First-principles data

formula, symmetry, system, theory, result
indium vanadate-V, -, "P-for-O substitution (2-fold site), 12.5% P", HISS, calculated E_gap (HOMO-LUMO) 2.012 eV; total magnetic moment per cell 1 μB; maximum local spin moment 0.805 μB
Ta2VO6, C2/m, -, LDA, calculated E_gap (HOMO-LUMO) 0.173 eV
Ni2ScB, #153, "Pt-for-Ni substitution, 1 in 18", HSE06, calculated E_gap (HOMO-LUMO) 0.000 eV
Sn4S3Se5, P3m1, "P substituting for Se (site 2 of 5), 1 in 15", optB88-vdW, calculated E_gap (HOMO-LUMO) 0.000 eV
KCsSb3, #69, "Sr-for-K substitution, 1 in 6", LDA, calculated E_gap (HOMO-LUMO) 0.000 eV
HgAg2GeS2Se2, #42, "Bi-for-Se substitution, 1 in 8", PBEsol, calculated E_gap (HOMO-LUMO) 0.000 eV
1T-titanium disulfide, #164, -, HLE16, calculated E_gap (HOMO-LUMO) 0.157 eV
In2HgCu2S5, #1, "Al-for-In substitution (site 1 of 2), 1 in 8", LDA, calculated E_gap (HOMO-LUMO) 0.000 eV